Simulation summary

Crystal & Symmetry & Case & expt. & Theory & Remark & Result \\
\hline
rhombohedral BiSbSTe2 & No. 160 & - & - & PBE+D3(BJ) & - & lattice constant a 4.197 Å; unit-cell parameter c 28.93 Å; mass per unit volume 6.978 g/cm³; average distance from each atom to its closest neighbor 2.927 Å; shortest Bi–neighbor distance in the first coordination shell 3.026 Å; d_max from Bi to its first coordination shell 3.278 Å \\
SnPbZr2O6 & Pmm2 & +1.5% uniaxial strain along [010] & - & HSE06@PBE & - & calculated Eg (direct) 2.632 eV \\
tetragonal BaCaNb2O6 & No. 123 & - & - & MACE-MPA-0 (machine-learned potential) & without LO-TO splitting & highest-frequency Γ mode without LO–TO splitting 620 cm^-1 \\
MgZnO2 & R-3m & - & - & MACE-MPA-0 (machine-learned potential) & - & volume 9.9 Å3/atom \\
monoclinic TiWSn6 & No. 12 & - & - & PET-OMat-S (machine-learned potential) & - & formation energy 0.34 eV/atom \\
rock-salt BaSe & Fm-3m & - & formation enthalpy = -89 kcal/mol (298.15 K) & GGA-PBEsol & - & formation energy -2.07 eV/atom \\
D022 NbPd3 & No. 139 & -0.8% biaxial strain in the (100) plane & - & r²SCAN & - & electronic DOS in a window of about ±0.2 eV centered on the Fermi energy 0.449 states/eV per atom; average electron speed at the Fermi level 4.767 10⁵ m/s; E_strained − E_unstrained 1.571 meV/atom; ⟨σ∥⟩ (tension positive) -2.013 GPa \\
MgSnS2 & - & 2D sheet, +2% uniaxial strain along a shortest lattice vector & - & PBE+rVV10L & doubtful & ionisation energy 6.12 eV \\